{"formula": "CsRb3TeSe", "sg": "I212121", "xc": "N12", "longitudinal sound velocity v_l (polycrystalline) [km/s]": 2.368, "transverse acoustic velocity v_T in polycrystalline form [km/s]": 1.251, "θ_D from elastic constants [K]": 113.5}
{"formula": "Cs2PoBr2Cl4", "sg": "I4/mmm, #139", "xc": "DFT (PBEsol)", "longitudinal sound velocity v_l (polycrystalline) [km/s]": 2.098, "transverse acoustic velocity v_T in polycrystalline form [km/s]": 1.186, "θ_D from elastic constants [K]": 121.4}
{"formula": "Zn3CdSSe2Te", "sg": "Pm, #6", "xc": "DFT (PBEsol)", "longitudinal sound velocity v_l (polycrystalline) [km/s]": 4.084, "transverse acoustic velocity v_T in polycrystalline form [km/s]": 2.091, "θ_D from elastic constants [K]": 240.8}
{"formula": "Ba2CaPb3S6", "sg": "C2/m, #12", "xc": "DFT (PBEsol)", "longitudinal sound velocity v_l (polycrystalline) [km/s]": 3.959, "transverse acoustic velocity v_T in polycrystalline form [km/s]": 2.199, "θ_D from elastic constants [K]": 242.3}